Q: What does r²SCAN give for MnTi$_{2}$O$_{4}$ (space group Pnnm)?
A: The density is 4.56 g cm⁻³, the energy relative to competing phases is 32 meV per atom and the cohesive energy (E$_{coh}$) is 6.25 eV atom⁻¹.
When MnTi2O4 (spinel, Fd-3m) is measured, the density is 4.37 g/cm³ (pycnometry).

Task: estimate the r²SCAN+rVV10 result for Ba$_{6}$P$_{2}$S$_{3}$ (space group P-3m1).
Answer: K$_{0}$ 35 GPa

Task: estimate the r²SCAN+U result for Mo$_{2}$O$_{3}$ (space group Pbca).
Answer: formation enthalpy -1.92 eV atom⁻¹

Task: estimate the r²SCAN result for SrCoAs (space group P2$_{1}$3).
Answer: K$_{0}$ 50 GPa

Q: What does r²SCAN give for Ti24CuC9N12 (space group P-3m1) (no spin)?
A: The formation enthalpy is -1.40 eV atom⁻¹.

Task: estimate the r²SCAN result for TiAuB (space group P-3m1).
Answer: mean atomic volume 13.0 Å³ per atom

Task: estimate the r²SCAN result for TiFe2Ni8Ga4Ge (space group P4/mmm).
Answer: K$_{0}$ 183 GPa

Q: What does r²SCAN+rVV10 give for K2PdSe2 (space group Immm)?
A: The calculated min. direct gap is 1.55 eV.

Q: What does HSE06 give for Cd3AsCl3 (space group Pm)?
A: The calculated bandgap energy is 1.73 eV.

Task: estimate the HSE06 result for NaSr$_{4}$Y(BO$_{3}$)$_{4}$ (space group P2/m).
Answer: formation enthalpy -2.90 eV atom⁻¹

Task: estimate the r²SCAN result for Sc$_{8}$ThGe$_{2}$S$_{8}$ (space group C2).
Answer: formation enthalpy -1.90 eV atom⁻¹

Q: What does G₀W₀@r²SCAN (with r²SCAN's spin-orbit coupling added) give for Lu$_{3}$O$_{3}$(OH)Se (space group R-3m)?
A: The calculated lowest direct energy gap at the G0W0 level including spin–orbit interaction is 3.52 eV and the calculated energy difference between the lowest direct and fundamental quasiparticle gaps (G₀W₀ including spin–orbit coupling) is 0.00 eV.

Task: estimate the r²SCAN result for ReRu2Ir (space group Cmcm).
Answer: density 17.36 g cm⁻³, energy relative to competing phases -28 meV per atom, cohesive energy (E$_{coh}$) 7.01 eV atom⁻¹ and D(E$_{F}$) 0.51 per eV per atom

Q: What does r²SCAN give for BiOsSe (space group P21/c)?
A: The density is 12.37 g cm⁻³, the energy relative to competing phases is 205 meV per atom and the cohesive energy (E$_{coh}$) is 4.34 eV atom⁻¹.
Experimentally, it has a density of 12.54 g/cm³ (arsenopyrite type, 298 K, X-ray density).

Q: What does r²SCAN+rVV10 give for SrLu$_{2}$S$_{4}$ (space group Pnma)?
A: The mean atomic volume is 23.1 Å³ per atom.

Task: estimate the HSE06 result for FeAsO4 (space group P3121).
Answer: calculated min. direct gap 4.51 eV, density 3.46 g cm⁻³ and energy relative to competing phases 5 meV per atom
In experiments on FeAsO4 (monoclinic, P21/c), the density is 4.32 g/cm³ (single crystal, specific gravity).

Task: estimate the r²SCAN+U+rVV10 result for CoHPO$_{3}$ (space group R-3) (remark: the magnetic order is undecided).
Answer: maximum atomic magnetic moment μ$_{max}$ 2.63 Bohr magnetons, J$_{s}$ 0.00 T and energy change from FM to the most stable non-FM ordering 0.0 meV per magnetic atom

Task: estimate the HSE06+D3 result for GeSi7 (space group I-42m).
Answer: magnetic moment per atom 0.00 μB/atom

Task: estimate the r²SCAN result for the (0001) surface plane of TlInS$_{2}$ (space group R-3m) (remark: may be polar).
Answer: surface energy per unit area 0.63 J/m2

Task: estimate the HSE06 result for Sr$_{3}$W$_{2}$O$_{9}$ (space group C2/c).
Answer: electron complexity factor (HSE06) 0.9, effective mass m* of electrons along the axis of smallest mass from the HSE06 hybrid functional 1.06 m0, effective mass m* of electrons along the axis of largest mass from the HSE06 hybrid functional 2.24 m0, minimum same-k energy spacing from the lowest conduction band to the next near the conduction band minimum in HSE06 0.00 eV, assured electron Fermi-surface complexity factor N$_{v}$*K* at the HSE06 level 0.9 and assured HSE06 electron DOS effective mass 1.28 m0

Task: estimate the r²SCAN result for Re$_{6}$C$_{3}$N (space group P-6m2).
Answer: shear elastic modulus 249 GPa and Young's modulus E 622 GPa

Q: What does r²SCAN+rVV10 give for GaAlIr2Te8 (space group P2/m)?
A: The shear elastic modulus is 28 GPa and the Young's modulus E is 72 GPa.

Q: What does r²SCAN+rVV10 give for the (010) surface plane of Ac$_{3}$Pb$_{4}$ (space group Cmcm)?
A: The WF is 3.12 eV.

Task: estimate the PBEsol result for the (10-10) surface plane of Lu$_{3}$Y$_{3}$MoAs$_{2}$ (space group P-62m).
Answer: WF 2.86 eV